Calculated properties

| compound | symmetry | system | functional | remark | result |
|---|---|---|---|---|---|
| monoclinic ZrO2 | P21/c | Cu on Zr's site, net spin 1 μB at charge -2 and 0 μB at charge -3 | DD-r2SCAN | such barriers missed their lab check, and real ones can be far lower | classical barrier for electron capture at charge state -2 (configuration-coordinate diagram) 0.01 eV; non-radiative electron-capture barrier by Marcus theory, starting from charge state -2 0.01 eV |
| amorphous InZnO_x (In/Zn = 1/2) | - | O atom (bonded to 1 In and 3 Zn at 1.96 to 2.13 Å), pristine, quenched model 6 | r2SCAN with semicore states | such values missed their lab check; a learned potential made the glass | NQCC C_Q for ¹⁷O 3.50 MHz |
| C_O with added H near the a-HfO2/a-In3GaZn2O8 interface | - | z = 0.5 Å into amorphous In3GaZn2O8, with z = 0 at interface 1 | DFT-HSE06 | one site in one model; the passivant doesn't stay bonded at the defect | net spin moment, q = +3 0.00 μB |
| Si on Hf's site near the interface of HfO2 on Si(001) | - | Si(001)/a-HfO2, lower interface (#2), 2.4 Å into the HfO2, bonded to 7 O | HISS | one site in one model; shallow levels aren't counted | q for all EF within the Si band gap 0.00 e |
| Si (silicon) | - | defect pair of a Na interstitial and a substitutional Pt impurity (Na_i–Pt_Si), charge 0, spin 1/2, about C1 symmetry, nucleus: Si with 1 Pt at 2.32 Å and 3 Si at 2.33 to 2.38 Å, 2.32 Å from the atom with the most spin | DD-PBE0 on HSE06 geometries | the ground state is unsure | net spin within the atom's Voronoi cell 0.102 electrons |
| β-Si3N4(0001) (NH2: 6.0 nm⁻², NH: 6.0 nm⁻²) | - | band of the antisymmetric Ru-C stretch of C bonded to O and Ru (mixed with the skeletal bend at C bonded to three C and Ru; one mode per cell) at the reacting site after the step Ru(dmbd)(CO)3 → Ru(dmbd)(CO)2* + CO (dmbd = 2,3-dimethylbutadiene), cell covering 1.5 square nanometres | r2SCAN+rVV10 | the product may have lower forms | average interatomic distance in the bonds that stretch 1.869 angstrom; bond-projected interatomic force constant in Cartesian coordinates 12.3 eV/Å² |
| a-HfO2 on a-InGa3Zn2O8 | - | C on O's site with added H (charge +7; 2.9 Å into the amorphous InGa3Zn2O8 from the interface; nearest its centre are O at 0.9 Å, C at 1.5 Å and H at 1.5 Å) in a stack | PBEsol on HSE06 geometries | atoms' shifts narrowly missed their lab check; one small model of the interface; includes a wider rearrangement of the stack; an unsure alignment; atoms move off their sites | defect-induced O 1s core-level binding-energy shift without final-state effects, for an individual atom 0.9 Å from the defect centre 1.28 eV; defect-induced O 1s core-level binding-energy shift without final-state effects, for an individual atom 1.8 Å from the defect centre 1.52 eV; defect-induced O 1s core-level binding-energy shift without final-state effects, for an individual atom 1.9 Å from the defect centre 3.26 eV; defect-induced Ga 2p core-level binding-energy shift without final-state effects, for an individual atom 2.0 Å from the defect centre 1.33 eV; defect-induced O 1s core-level binding-energy shift without final-state effects, for an individual atom 2.6 Å from the defect centre 2.44 eV; defect-induced Ga 2p core-level binding-energy shift without final-state effects, for an individual atom 2.7 Å from the defect centre 0.85 eV |
| diamond-cubic Ge | Fd-3m | C on Ge's site next to S on Ge's site, at the measured lattice, charge +1, C3v symmetry | RPBE | - | average distance between the defect C and its 3 neighbouring Ge atoms in a supercell of 64 lattice sites sampled at a single k-point 1.973 angstrom; average distance between the defect S and its 3 neighbouring Ge atoms in a supercell of 64 lattice sites sampled at a single k-point 2.410 angstrom |
| alpha-Al2O3 | R-3c | Zn on Al's site next to a vacancy of Al, charge -1, spin 3/2, about C1 symmetry, nucleus: O with 4 Al at 1.86 to 2.07 Å, 2.28 Å from the atom with the most spin | DFT-HSE06 | the ground state is unsure | ¹⁷O isotropic hyperfine coupling constant -11.3 MHz; electron–nuclear dipolar coupling constant T for ¹⁷O (A∥ = A_iso + 2T) -8.20 MHz; ¹⁷O nuclear quadrupole coupling e²Qq/h 3.39 MHz; electric field gradient asymmetry parameter 0.70; net spin within the atom's Voronoi cell 0.141 electrons; spin-up minus spin-down s occupation in the atom's PAW sphere 0.005 electrons |
| HfC | Fm-3m | Pd migration by the vacancy mechanism, on Hf's site, paired with a vacancy of Hf | DFT-r2SCAN | this method missed its lab check; a lower path may be missing | diffusion activation energy at constant vacancy concentration 3.66 eV |
| amorphous In-Ga oxide (In:Ga = 3:1) | - | In atom (neighbours O at 2.01, 2.04, 2.05, 2.23 and 2.43 Å; nearest metal Ga at 3.28 Å; 2.23 Å from the defect) at an O vacancy (charge +2; the missing O was bonded to 3 In and 1 Ga; nearest metals In at 1.9 Å, In at 2.2 Å, Ga at 2.4 Å, In at 2.6 Å and In at 3.3 Å) | LAK ΔSCF on r2SCAN geometries | not checked against measurements; a learned potential made the glass; without the cell's charged background, about 0.2 eV higher per unit of positive charge | XPS chemical shift ΔEb of the In 3d level relative to its mean in the defect-free film 0.53 eV |
| single silver adatom at the B-type step edge, with its triangular microfacet, on gold (111) | - | - | r2SCAN+rVV10 | - | first-neighbour Au distance at the step foot 2.69 angstrom; q_Bader at the step foot 0.27 e; Hirshfeld spin moment, absolute value, at the step's foot 0.00 μB |
| anatase titanium dioxide | No. 141 | substitutional N on the O site (N_O), net magnetization 0 μB (q = +7), 1 μB (q = +6) | HISS | it has rearranged away from the named sites; the same atoms are lower as another defect; one charge is never the lowest (negative U); an unsure charge correction; the host also self-traps holes; such barriers missed their lab check, and real ones can be far lower | classical activation energy for hole capture at charge +6, from the CC diagram 0.01 eV; Marcus-theory energy barrier to hole capture, initial charge +6 0.02 eV |
| GaAs (gallium arsenide) | - | defect pair of an As-site vacancy and substitutional Zn on the Ga site (V_As–Zn_Ga), charge +1, spin 1/2, about Cs symmetry, nucleus: Ga with 4 As at 2.45 to 2.47 Å, 4.03 Å from the atom with the most spin, mean of 2 alike | DFT-HSE06 | this charge is never the stable one; the isotropic part lacks core polarization | ⁶⁹Ga isotropic hyperfine coupling 58.0 MHz; ⁶⁹Ga anisotropic hyperfine parameter b (A∥ = a + 2b) 4.41 MHz |
| VC (vanadium carbide) | No. 225 | B bound to the V vacancy, B coordinated by 4 C, host C off-site, including the vacancy formation energy, B supplied by B2H6 with H2 given off, μ_V of elemental V | DFT-r2SCAN | not checked against measurements; run without spin, though r2SCAN would give the crystal moments | solution energy without ZPE correction 3.80 eV; zero-point-corrected energy of solution ΔE_sol 3.47 eV |
| a single Cr adatom on bare CoSi2(111), ending in a Si-Co-Si trilayer | - | - | r2SCAN+rVV10 | this method missed its lab check on barriers; functionals disagree on its spin | minimum activation energy for surface diffusion by hopping 1.159 eV |
| gas-phase dissociative ionization e⁻ + GeMe3(NSi2H6) → GeMe3⁺ + NSi2H6 + 2 e⁻ | - | - | CCSD(T)//ωB97X-D3(BJ) | not checked against measurements | reaction threshold energy from thermochemistry at 0 K 10.65 eV |
| gas-phase formation of GeCl(OH)3 and HCl from GeCl2(OH)2 and H2O by protonolysis | - | - | ωB97X-D3(BJ) | - | R_Ge–Cl (reacting bond in reactant 1) 2.13 angstrom; Mayer bond order of the reacting Ge-Cl bond in the first reactant 1.08; net charge on the Ge atom in reactant 1 by Hirshfeld partitioning 0.54 e; bond distance d(H–O) (reactant 2, reacting bond) 0.96 angstrom; Mayer's bond order for the reacting hydrogen-oxygen bond in the second-listed reactant 1.00 |
| TiSi2O6 in non-crystalline form | - | one H2O molecule, at one cell's bottleneck, in a ring of 5 Ti, 7 Si and 12 O atoms, centred 1.82 Å from the nearest atom of the undisturbed glass, closest contact H to O 2.02 Å | transition-state theory on r2SCAN+rVV10 | not checked against measurements; a learned potential made the glass; one of the path's saddles is unconfirmed, so the barrier may be too low; a lower path may be missing; uncertain by an order of magnitude or more; a real film may be far more permeable | common logarithm of that cell's permeation coefficient in mol/(m s Pa) for a dilute gas at 200 °C -14.5; common logarithm of that cell's permeation coefficient in mol/(m s Pa) for a dilute gas at 400 °C -14.7; common logarithm of that cell's permeation coefficient in mol/(m s Pa) for a dilute gas at 900 °C -14.8 |
| aqueous [Sn(C6H4O2)(OH)4]²⁻ | - | octahedral, singlet, ligand bound by 2 phenolic O; ligand, in any protonation state: catecholate | B3LYP-D4/C-PCM with no outer waters | - | shortest bond length from Sn to the ligand's phenolic O 2.128 Å; longest bond length from Sn to the ligand's phenolic O 2.136 Å; minimum tin–oxygen bond length to an OH ligand 2.064 angstrom; longest Sn–O(hydroxo) distance 2.087 angstrom |
| 4H-SiC | P63mc | Sc on Si's site next to a vacancy of C, 4H polytype, charge +1, on the C site with 4 Si at 1.88 to 1.90 Å and the Si site with 4 C at 1.88 to 1.89 Å, atom: Si with 3 C at 1.83 to 1.86 Å, 2.0 Å from the defect | HSE06 ΔSCF on r2SCAN geometries | such values missed their lab check; the frozen core may make Si's shifts 10 to 20% too large | ΔEB(Si 2p) relative to the same site in the perfect lattice 0.67 eV; Si 2p XPS chemical shift vs. the mean of all silicon sites in the defect-free crystal 0.65 eV |
| additional O atom in a-Pd80Si20 | - | averaged over supercells, no ZPE correction | DFT-r2SCAN | not checked against measurements; a learned potential made the glass | solution energy E_sol at the lowest-energy site (per atom, referenced to triplet O2 gas) -0.82 eV |
| reaction Rh(acac)(cod)* → Rh(CH3C(O)CHC(CH2)O)(cod)* + H* on Rh(111) precovered with 11.4 Al per nm² | - | 1.57 nm² cell, acac: acetylacetonate, cod: 1,5-cyclooctadiene | RPBE//rev-vdW-DF2 | the layer has a lower arrangement that the search missed; the surface itself rearranges; the search may have missed a lower arrangement of the layer; it binds differently on the clean surface | transition-state energy relative to that on the clean surface, both referenced to the gas phase -1.41 eV |
| diffusion of the interstitial O along the coincidence interface of tetragonal MoSi2(110) with N-terminated TiN(111) | - | matched at 4:9 surface cells, rotated by 0.1°, TiN strained by 0.9% and 0.6% | RPBE | the same calculation in r2SCAN missed its lab check; an idealized interface | migration energy along [-111] 1.27 eV; Em (in-plane, ⊥ [-111]) 1.27 eV; migration barrier along the easiest direction, referenced to bulk 0.45 eV; migration barrier in the easiest direction minus the bulk's, plus the segregation energy -2.81 eV |
| gas-phase dissociative electron attachment e⁻ + Fe(iPr-amd)2 → Fe(iPr-amd) + iPr-amd⁻ | - | iPr-amd: N,N'-diisopropylacetamidinato | r2SCAN-D4//ωB97X-D3(BJ) | not checked against measurements; a ground state's spin is unsure | reaction threshold energy from thermochemistry at 0 K 2.36 eV |
| regular O atom (as a self-trapping site) near the interface of amorphous HfO2 on amorphous InGaZn4O7 | - | at a depth of 3.7 Å in amorphous HfO2 from interface 1, 2-fold coordinated by Hf | DFT-HSE06 | one site in one model; a metastable level; this method missed its lab check; includes rebonding | total mass-weighted displacement, +2/+1 9.2 amu^½ Å |
| Si0.5Ge0.5(100) p(2×2) buckled-dimer surface with 9.8 Cl atoms nm⁻² adsorbed on the initially clean surface | - | reaction 1/2 Cl2(g) → Cl(surface), simulation cell with a 1.23 nm² cross-section parallel to the surface | RPBE//r2SCAN+rVV10 | r2SCAN+rVV10 missed its lab check on metals; a rebuilt layer, which a real surface needn't reach; one random arrangement of the alloy | integral reaction energy at this coverage, averaged from zero coverage -1.72 eV; avg. reaction energy, initial coverage 8.2 nm⁻², final coverage as stated -1.13 eV |
| amorphous Ga-Zn oxide (Ga:Zn = 5:1) | - | O atom (bonded to 2 Ga and 1 Zn; 3.92 Å from the defect) at an O vacancy (charge 0; the missing O was bonded to 3 Ga; nearest metals Ga at 1.5 Å, Ga at 1.7 Å, Ga at 2.4 Å, Ga at 3.1 Å and Ga at 3.4 Å) | DFT-r2SCAN | not checked against measurements; a learned potential made the glass; with the core hole its sign may differ | initial-state O 1s core-level binding energy shift relative to the O average in the defect-free film -0.61 eV; initial-state contribution to the O 1s binding energy shift, referenced to the same atom with no defect present -0.28 eV |
| amorphous In-Ga-Zn oxide (In:Ga:Zn = 1:1:2) | - | O atom (bonded to 1 Ga and 2 Zn; 3.37 Å from the defect) at interstitial H (charge -1; as H on metal; nearest metals Zn at 1.6 Å, Zn at 1.9 Å, Ga at 2.5 Å, Zn at 2.6 Å and Ga at 3.0 Å) | LAK on r2SCAN geometries | such values missed their lab check; a learned potential made the glass; usually not the lowest form at this charge | NQCC C_Q for ¹⁷O 4.77 MHz |
| amorphous InGaO_x (In/Ga = 2/1) | - | In atom (bonded to 7 O; to 6 O without the defect; 3.25 Å from the defect) at interstitial H (charge -1; as a hydroxyl; nearest metals Ga at 2.6 Å, In at 2.7 Å, In at 2.7 Å, In at 2.8 Å and Ga at 3.0 Å) | DFT-r2SCAN | such values missed their lab check, which had only other elements; a learned potential made the glass; it may ionize in a larger cell; metals trap two of the electrons, and in HSE06 such forms are almost never as stable as charge +1 | ¹¹⁵In nuclear quadrupole coupling constant (C_Q) -222 MHz; quadrupolar asymmetry parameter ηQ 0.46 |
| C on Si's site near the interface of pseudomorphic Si0.75Ge0.25 on Si(001) | - | site with 4 bonded Si neighbours, 2.0 Å into Si from interface 1 | DFT-r2SCAN | one site in one model; shallow levels aren't counted | defect charge q stable over the whole Si0.75Ge0.25 bandgap 0.00 e |
| amorphous InGaO_x (In/Ga = 1/5) | - | O atom (neighbours Ga at 1.78 Å (which has 5 O), Ga at 1.78 Å (4 O); 3.88 Å from the defect) at an O vacancy (charge 0; the missing O was bonded to 2 In and 2 Ga; nearest metals Ga at 1.0 Å, Ga at 2.2 Å, In at 2.2 Å, In at 2.8 Å and Ga at 3.2 Å), 1 eV broadening, energies calibrated against the measured ZnO peak | r2SCAN with a full core hole | not checked against measurements; a learned potential made the glass | σ_peak (O K-edge absorption, 1st of 3 peaks) 0.93 Mb; peak absorption cross section at the oxygen K edge (2nd peak out of 3) 0.92 Mb; O K-edge XAS peak height (absolute cross section, 3rd of 3 peaks) 0.44 Mb |